Ga5P2As3 [Cm], (010) surface, 5.9 Å film by DFT (PBEsol) -> electron affinity 4.96 eV